Within DFT (r2SCAN), YPt2 [Cmcm] is found to have a magnetization M of 0.00 μ_B/atom.

SrPb₂P₂ [R3̄m, No. 166] was studied in DFT (r2SCAN), where its magnetization M equals 0.00 μ_B/atom.

Cs₃Mg₂F₇ [I4/mmm, No. 139] was studied in DFT (r2SCAN), where its magnetization M equals 0.00 μ_B/atom.

Within r2SCAN+rVV10, RhAsTe [P2₁3, No. 198] is found to have a magnetization M of 0.00 μ_B/atom.

Within r2SCAN+U+rVV10, Cs₂NiVBr₆ [Fm3̄m, No. 225] is found to have a magnetization M of 0.50 μ_B/atom.

Within DFT (r2SCAN), CaTh₂N₂F₄ [I4/mmm, No. 139] is found to have a magnetization M of 0.00 μ_B/atom.

CuBe₂AlB₂ [P4̄m2, No. 115] was studied in DFT (r2SCAN), where its magnetization M equals 0.00 μ_B/atom.

Within r2SCAN+rVV10, BaCdSi [Imma] is found to have a magnetization M of 0.00 μ_B/atom.